r2SCAN+D3(BJ)-ATM predicts that CsVOBr3Cl in P1, #1 (remark: doubtful) has an ε∞ (isotropic average) of 3.513 and a directionally averaged long-wavelength refractive index of 1.874.
GGA-PBEsol gives RbNa2CuO2 in I4/mmm, #139 (same cell size and shape as CsNa2CuO2) an ε∞ (isotropic average) of 3.558, a directionally averaged long-wavelength refractive index of 1.886, a refractive index difference ne − no of 0.039 and a frequency of the lowest Γ-point optical mode (negative values denote imaginary frequencies) of -25.92 cm⁻¹.
r²SCAN gives Sr2MgN6C6O6 in R-3, #148 an ε∞ (isotropic average) of 3.236, a directionally averaged long-wavelength refractive index of 1.799 and a refractive index difference ne − no of -0.305.
GGA-PBEsol predicts that Li2CdSnTe2Se2 in Fmm2, #42 (remark: doubtful) has an ε∞ (isotropic average) of 7.633 and a directionally averaged long-wavelength refractive index of 2.763.
r²SCAN predicts that ZnHfO3 in Pnma, #62 has an ε∞ (isotropic average) of 4.596 and a directionally averaged long-wavelength refractive index of 2.144.
r2SCAN+D3(BJ) predicts that Sc2InAuO6 in P-1, #2 has an ε∞ (isotropic average) of 5.287 and a directionally averaged long-wavelength refractive index of 2.299.
GGA-PBEsol gives Ba4PI2Br3 in Cm, #8 an ε∞ (isotropic average) of 4.242 and a directionally averaged long-wavelength refractive index of 2.060.
r2SCAN+D3(BJ) gives Mg4ClF7 in Pm, #6 an ε∞ (isotropic average) of 1.982 and a directionally averaged long-wavelength refractive index of 1.408.
AM05 gives RbZnSbI6 in P312, #149 an ε∞ (isotropic average) of 4.619, a directionally averaged long-wavelength refractive index of 2.149 and a refractive index difference ne − no of -0.426.
GGA-PBEsol predicts that ordered AlP0.5Sb0.5 in Pmc2_1, #26 (under uniaxial strain of -1.2% in the [001] direction) (remark: doubtful) has an ε∞ (isotropic average) of 10.45 and a directionally averaged long-wavelength refractive index of 3.233.
r²SCAN predicts that In2O3 in P-42_1c, #114 has an ε∞ (isotropic average) of 4.205 and a directionally averaged long-wavelength refractive index of 2.051. Experiment gives In2O3 (Ia-3) an electronic permittivity of 4.5 and a refractive index of 2.1.
r2SCAN+D3(BJ)-ATM predicts that Ca2In4S5O3 in Cm, #8 has an ε∞ (isotropic average) of 5.297 and a directionally averaged long-wavelength refractive index of 2.302.
r²SCAN predicts that RbTaSCl4 in C2, #5 has an ε∞ (isotropic average) of 3.228 and a directionally averaged long-wavelength refractive index of 1.797.
r²SCAN gives Zn2HfSnO6 in P2_1/c, #14 an ε∞ (isotropic average) of 4.464 and a directionally averaged long-wavelength refractive index of 2.113.
r2SCAN+D3(BJ) predicts that Ba2Sb2O2Te3 in C2/m, #12 (remark: doubtful) has an ε∞ (isotropic average) of 12.20 and a directionally averaged long-wavelength refractive index of 3.494.
AK13 predicts that ordered Ga0.2Sc0.8N in I4/m, #87 has an ε∞ (isotropic average) of 8.966 and a directionally averaged long-wavelength refractive index of 2.994.
r²SCAN predicts that NaLi2AuI4 in I-42m, #121 (same cell size and shape as NaLi2AgI4) has an ε∞ (isotropic average) of 3.493, a directionally averaged long-wavelength refractive index of 1.869 and a refractive index difference ne − no of 0.047.
GGA-PBEsol predicts that YTlTe2 in R-3m (remark: doubtful) has an ε∞ (isotropic average) of 10.72 and a directionally averaged long-wavelength refractive index of 3.274.
GGA-PBEsol predicts that Mg2CdZnO4 in Pmmm (remark: doubtful) has an ε∞ (isotropic average) of 4.649 and a directionally averaged long-wavelength refractive index of 2.156.
GGA-PBEsol gives Tl2BaSn2Te4 in C2/m, #12 (under uniaxial strain of +3% in the [010] direction) (remark: doubtful) an ε∞ (isotropic average) of 17.99 and a directionally averaged long-wavelength refractive index of 4.242.
GGA-PBEsol gives BeMgGeTe4 in I-4 (remark: doubtful) an ε∞ (isotropic average) of 10.56 and a directionally averaged long-wavelength refractive index of 3.250.
GGA-PBEsol gives InAl5As3P3 in P3m1 (remark: doubtful) an ε∞ (isotropic average) of 9.453, a mean κ_lat (T = 300 K) of 18.02 W m-1 K-1, a κph(300 K) perpendicular to the c axis of 23.22 W m-1 K-1, a lattice thermal conductivity parallel to c (300 K) of 7.637 W m-1 K-1, an isotopically pure lattice thermal conductivity κ_pure at 300 K, averaged over x, y and z of 18.03 W m-1 K-1 and a directionally averaged long-wavelength refractive index of 3.075.
GGA-PBEsol gives K2CaSn2S4 in C2/m, #12 ((100) biaxial strain, ε = +1.2%) (remark: doubtful) an ε∞ (isotropic average) of 5.777 and a directionally averaged long-wavelength refractive index of 2.404.
r²SCAN gives CsKAuP in P21/m (at 4 GPa) (remark: doubtful) an ε∞ (isotropic average) of 7.029 and a directionally averaged long-wavelength refractive index of 2.651.